DFT results

According to PBE+D3(BJ), a two-dimensional crystal of MoSSe (Pm, #6) (1 layer) has an energy of cleavage of 0.57 J/m^2.